Simulation summary

Task: estimate the DFT (r2SCAN) result for orthorhombic NaTcO$_{3}$ (space group Pnma, #62).
Answer: volume 11.0 Å³ per atom